First-principles data

PET-OMat-S (machine-learned potential) run on Ti₂Mn₈AlGa (#115) finished: mixing energy relative to TiMn₄Al and TiMn₄Ga in the F-43m structure = -0.643 meV per atom